Simulation summary

O vacancy close to the interface of a HfO2/SiO2 gate stack on Si0.75Ge0.25(001) biaxially strained to match Si, 2.6 Å into the amorphous SiO2 from interface 1, the upper (001) face of Si0.75Ge0.25 against SiO2, total charge +1, reaction: among the atoms of Si-H-Si, a step that breaks Si-H and forms O-H
functional: r2SCAN + transition-state theory with a kT/h prefactor
remark: one path at one site in one model; a more direct path may be much lower; not checked against measurements
log10 of the forward rate constant (s⁻¹) from the ZPE-corrected barrier at 125 °C: -18.4
log10 of the forward rate constant (s⁻¹) from the ZPE-corrected barrier at 400 °C: -5.4
log10(k_reverse [s⁻¹]) at 125 °C, incl. ZPE: -2.6
log10(k_reverse [s⁻¹]) at 400 °C, incl. ZPE: 4.0

an O vacancy near the interface of amorphous SiO2 on rutile SnO2(101), 0.3 Å into the rutile SnO2 from interface 1, total charge +1, reaction: H in the O vacancy → the vacancy + H on a nearby anion
functional: HSE06 + transition-state theory with a kT/h prefactor
remark: one path at one site in one model; not checked against measurements
log10 of the forward rate constant (s⁻¹) from the ZPE-corrected barrier at 125 °C: 2.3
log10 of the forward rate constant (s⁻¹) from the ZPE-corrected barrier at 400 °C: 6.9

missing O atom near the interface of amorphous HfO2 with amorphous InGaZnO4, 1.5 Å into the amorphous HfO2 from interface 2, total charge 0, reaction: the O vacancy + H2 → 2 H on its cations
functional: HSE06 + transition-state theory with a kT/h prefactor
remark: one path at one site in one model; the reactants have a lower arrangement; not checked against measurements
log10 of the forward rate constant (s⁻¹) from the ZPE-corrected barrier at 125 °C: 7.7
log10 of the forward rate constant (s⁻¹) from the ZPE-corrected barrier at 400 °C: 10.0

Si4O5N2 on (001) silicon, Si dangling bond (backed by three Si, a centre of the Pb family) near the interface, 0.9 Å into the Si from interface 1, total charge -1, reaction: Si-H + H in a bond of the channel → bare Si + H2
functional: HSE06 + transition-state theory with a kT/h prefactor
remark: one path at one site in one model; the bonds that change differ from those named; this method missed its lab check
log10 of the forward rate constant (s⁻¹) from the ZPE-corrected barrier at 125 °C: 4.9
log10 of the forward rate constant (s⁻¹) from the ZPE-corrected barrier at 400 °C: 8.4
log10(k_reverse [s⁻¹]) at 125 °C, incl. ZPE: 10.6
log10(k_reverse [s⁻¹]) at 400 °C, incl. ZPE: 11.8

a Ge dangling bond (backed by three Si) near the interface of SiO2 on relaxed Si0.75Ge0.25(001), 0.5 Å into the Si0.75Ge0.25 from interface 2, total charge 0, reaction: Ge• + H2 → Ge-H + H
functional: HISS + transition-state theory with a kT/h prefactor
remark: one path at one site in one model; the same calculation in HSE06 missed its lab check
log10 of the forward rate constant (s⁻¹) from the ZPE-corrected barrier at 125 °C: -2.8
log10 of the forward rate constant (s⁻¹) from the ZPE-corrected barrier at 400 °C: 3.9

O vacancy near the interface of HfO2/SiO2 on the Si(001) substrate, 0.3 Å into the Si from interface 1, the upper (001) face of Si against SiO2, total charge 0, reaction: Si-Si + H2 → Si-H + H-Si
functional: r2SCAN+rVV10 + transition-state theory with a kT/h prefactor
remark: one path at one site in one model; not checked against measurements
log10 of the forward rate constant (s⁻¹) from the ZPE-corrected barrier at 125 °C: -16.4
log10 of the forward rate constant (s⁻¹) from the ZPE-corrected barrier at 400 °C: -4.2
log10(k_reverse [s⁻¹]) at 125 °C, incl. ZPE: -4.4
log10(k_reverse [s⁻¹]) at 400 °C, incl. ZPE: 2.9

dangling bond on a Ga atom back-bonded to two As and one O, near the interface between Al2O3 and In0.5Ga0.5As(001) terminated by cations, 0.5 Å into the In0.5Ga0.5As from interface 1, the upper cation-terminated (001) face of In0.5Ga0.5As against Al2O3, total charge -1, reaction: Ga-H + H in a bond of the channel → bare Ga + H2
functional: HSE06 + transition-state theory with a kT/h prefactor
remark: one path at one site in one model; the bonds that change differ from those named; not checked against measurements
log10 of the forward rate constant (s⁻¹) from the ZPE-corrected barrier at 125 °C: 6.6
log10 of the forward rate constant (s⁻¹) from the ZPE-corrected barrier at 400 °C: 9.4
log10(k_reverse [s⁻¹]) at 125 °C, incl. ZPE: 8.7
log10(k_reverse [s⁻¹]) at 400 °C, incl. ZPE: 10.6

an N vacancy near the interface of Si3N4 on the polar faces of GaN, 3.4 Å into the amorphous Si3N4 from interface 1, the Ga face, (0001), of GaN against Si3N4, total charge +1, reaction: the N vacancy + H2 → 2 H on its cations
functional: r2SCAN + transition-state theory with a kT/h prefactor
remark: one path at one site in one model; not checked against measurements
log10 of the forward rate constant (s⁻¹) from the ZPE-corrected barrier at 125 °C: 3.5
log10 of the forward rate constant (s⁻¹) from the ZPE-corrected barrier at 400 °C: 7.6
log10(k_reverse [s⁻¹]) at 125 °C, incl. ZPE: -7.3
log10(k_reverse [s⁻¹]) at 400 °C, incl. ZPE: 1.2

O_3≡Si• defect near the SiO2/Si(001) interface (model 3), 3.6 Å into the amorphous SiO2 from interface 2, total charge 0, reaction: Si• + H2 → Si-H + H
functional: LC-ωPBE + transition-state theory with a kT/h prefactor
remark: one path at one site in one model; the same calculation in HSE06 missed its lab check
log10 of the forward rate constant (s⁻¹) from the ZPE-corrected barrier at 125 °C: 7.8
log10 of the forward rate constant (s⁻¹) from the ZPE-corrected barrier at 400 °C: 10.1
log10(k_reverse [s⁻¹]) at 125 °C, incl. ZPE: 10.3
log10(k_reverse [s⁻¹]) at 400 °C, incl. ZPE: 11.6

regular Al-O bond near the a-HfO2/a-Al2O3 interface, 0.3 Å into the amorphous Al2O3 from interface 2, total charge 0, reaction: Al-O + H2O → Al-OH + H-O
functional: HISS + transition-state theory with a kT/h prefactor
remark: one path at one site in one model; not checked against measurements
log10 of the forward rate constant (s⁻¹) from the ZPE-corrected barrier at 125 °C: 4.3
log10 of the forward rate constant (s⁻¹) from the ZPE-corrected barrier at 400 °C: 8.1

normally coordinated O atom near the a-Al2O3/bixbyite In2O3(001) interface, 3.1 Å into the amorphous Al2O3 from interface 2, total charge +1, reaction: O-H → H on another O, sought towards the channel's middle
functional: HSE06 + transition-state theory with a kT/h prefactor
remark: one path at one site in one model; may include a change elsewhere in the stack; not checked against measurements
log10 of the forward rate constant (s⁻¹) from the ZPE-corrected barrier at 125 °C: 6.7
log10 of the forward rate constant (s⁻¹) from the ZPE-corrected barrier at 400 °C: 9.5

a regular Hf-O bond near the interface of amorphous HfO2 on amorphous In2O3, 2.0 Å into the amorphous HfO2 from interface 1, total charge 0, reaction: among the atoms of Hf-O + HF, a step that breaks O-H and forms O-H
functional: r2SCAN+rVV10 + transition-state theory with a kT/h prefactor
remark: one path at one site in one model; a more direct path may be much lower; not checked against measurements
log10 of the forward rate constant (s⁻¹) from the ZPE-corrected barrier at 125 °C: 4.0
log10 of the forward rate constant (s⁻¹) from the ZPE-corrected barrier at 400 °C: 7.9
log10(k_reverse [s⁻¹]) at 125 °C, incl. ZPE: 10.4
log10(k_reverse [s⁻¹]) at 400 °C, incl. ZPE: 11.7

regular O atom near the a-SiO2/a-InGaZnO4 interface, 3.2 Å into the amorphous SiO2 from interface 1, total charge +1, reaction: O-H → H on another O, sought towards the channel's middle
functional: HISS + transition-state theory with a kT/h prefactor
remark: one path at one site in one model; may include a change elsewhere in the stack; not checked against measurements
log10 of the forward rate constant (s⁻¹) from the ZPE-corrected barrier at 125 °C: 2.9
log10 of the forward rate constant (s⁻¹) from the ZPE-corrected barrier at 400 °C: 7.2
log10(k_reverse [s⁻¹]) at 125 °C, incl. ZPE: -11.4
log10(k_reverse [s⁻¹]) at 400 °C, incl. ZPE: -1.2

a regular O atom near the interface of amorphous Al2O3 on amorphous InGaZn4O7, 0.4 Å into the amorphous Al2O3 from interface 2, total charge +1, reaction: O-H → H on another O, sought towards the channel's middle
functional: HISS + transition-state theory with a kT/h prefactor
remark: one path at one site in one model; not checked against measurements
log10 of the forward rate constant (s⁻¹) from the ZPE-corrected barrier at 125 °C: 10.2
log10 of the forward rate constant (s⁻¹) from the ZPE-corrected barrier at 400 °C: 11.6
log10(k_reverse [s⁻¹]) at 125 °C, incl. ZPE: 5.6
log10(k_reverse [s⁻¹]) at 400 °C, incl. ZPE: 8.8

O vacancy near the monoclinic-HfO2(001)/amorphous-SiO2 interface, 0.6 Å into the amorphous SiO2 from interface 1, total charge +1, reaction: H in the O vacancy → the vacancy + H on a nearby anion
functional: HISS + transition-state theory with a kT/h prefactor
remark: one path at one site in one model; not checked against measurements
log10 of the forward rate constant (s⁻¹) from the ZPE-corrected barrier at 125 °C: -15.9
log10 of the forward rate constant (s⁻¹) from the ZPE-corrected barrier at 400 °C: -3.9
log10(k_reverse [s⁻¹]) at 125 °C, incl. ZPE: 2.3
log10(k_reverse [s⁻¹]) at 400 °C, incl. ZPE: 6.9

a Ge dangling bond (backed by three Ge) near the interface of nitrided GeO2 on Ge(001), 0.9 Å into the Ge from interface 2, total charge 0, reaction: Ge• + H2 → Ge-H + H
functional: RPBE + transition-state theory with a kT/h prefactor
remark: one path at one site in one model; the released atom ends up bonded, not free; not checked against measurements
log10 of the forward rate constant (s⁻¹) from the ZPE-corrected barrier at 125 °C: -8.7
log10 of the forward rate constant (s⁻¹) from the ZPE-corrected barrier at 400 °C: 0.4
log10(k_reverse [s⁻¹]) at 125 °C, incl. ZPE: 4.3
log10(k_reverse [s⁻¹]) at 400 °C, incl. ZPE: 8.0

near-interface Si dangling bond with three C neighbours at nitrided SiO2 on the (0001) and (000-1) faces of 4H-SiC, 0.7 Å into the 4H-SiC from interface 1, the Si face, (0001), of 4H-SiC against nitrided SiO2, total charge 0, reaction: Si• + HF → Si-F + H
functional: r2SCAN + transition-state theory with a kT/h prefactor
remark: one path at one site in one model; the reactants have a lower arrangement; not checked against measurements
log10 of the forward rate constant (s⁻¹) from the ZPE-corrected barrier at 125 °C: 3.3
log10 of the forward rate constant (s⁻¹) from the ZPE-corrected barrier at 400 °C: 7.5

threefold-coordinated In atom (two As neighbors, one O neighbor, one dangling bond) near the HfO2/In-terminated InAs(001) interface, 0.3 Å into the InAs from interface 1, the upper cation-terminated (001) face of InAs against HfO2, total charge +1, reaction: In-H + H in a bond of the channel → bare In + H2
functional: r2SCAN + transition-state theory with a kT/h prefactor
remark: one path at one site in one model; the bonds that change differ from those named; not checked against measurements
log10 of the forward rate constant (s⁻¹) from the ZPE-corrected barrier at 125 °C: 3.9
log10 of the forward rate constant (s⁻¹) from the ZPE-corrected barrier at 400 °C: 7.8
log10(k_reverse [s⁻¹]) at 125 °C, incl. ZPE: 2.0
log10(k_reverse [s⁻¹]) at 400 °C, incl. ZPE: 6.7

nitrogen vacancy near the Al2SiO5/GaN(0001) interface, 1.5 Å into the GaN from interface 1, the Ga face, (0001), of GaN against Al2SiO5, total charge +2, reaction: H in the N vacancy → the vacancy + H on a nearby anion
functional: r2SCAN + transition-state theory with a kT/h prefactor
remark: one path at one site in one model; not checked against measurements
log10 of the forward rate constant (s⁻¹) from the ZPE-corrected barrier at 125 °C: -12.9
log10 of the forward rate constant (s⁻¹) from the ZPE-corrected barrier at 400 °C: -2.1
log10(k_reverse [s⁻¹]) at 125 °C, incl. ZPE: -0.8
log10(k_reverse [s⁻¹]) at 400 °C, incl. ZPE: 5.0

regular Hf-O bond near the interface of amorphous HfO2 on monolayer WSe2, 2.4 Å into the amorphous HfO2 from interface 1, total charge 0, reaction: Hf-O + H2O → Hf-OH + H-O
functional: r2SCAN+rVV10 + transition-state theory with a kT/h prefactor
remark: one path at one site in one model; not checked against measurements
log10 of the forward rate constant (s⁻¹) from the ZPE-corrected barrier at 125 °C: 0.8
log10 of the forward rate constant (s⁻¹) from the ZPE-corrected barrier at 400 °C: 6.0

a regular Ga-O bond near the interface of amorphous HfO2 on amorphous InGa3Zn2O8, 1.6 Å into the amorphous InGa3Zn2O8 from interface 2, total charge 0, reaction: Ga-O + H2O → Ga-OH + H-O
functional: RPBE + transition-state theory with a kT/h prefactor
remark: one path at one site in one model; not checked against measurements
log10 of the forward rate constant (s⁻¹) from the ZPE-corrected barrier at 125 °C: -19.5
log10 of the forward rate constant (s⁻¹) from the ZPE-corrected barrier at 400 °C: -6.0
log10(k_reverse [s⁻¹]) at 125 °C, incl. ZPE: -18.9
log10(k_reverse [s⁻¹]) at 400 °C, incl. ZPE: -5.7